Simulation summary

| crystal | symmetry | method | lowest optical phonon at the zone centre (negative if imaginary) [cm⁻¹] |
|---|---|---|---|
| TiNiCuAl | F-43m | DFT-LDA | 135.8 |